First-principles data

Sc2AlF9 [P-3m1], -1.6% biaxial strain in the (0001) plane / PBEsol / static relative permittivity: 6.9
In2ScAlAs4 [R3m] / HSE06 / electron effective mass: 0.11 m₀
Pd9InSn2 [P-3m1] / revTPSS (remark: doubtful: it includes the strain energy of another functional's geometry) / mixing enthalpy with respect to Pm-3m Pd3Sn and Pm-3m Pd3In: 0.387 meV/atom
C1 N4 Sn2 [Aea2, no. 41] / r²SCAN / first-shell N bond distance (max.): 2.042 Å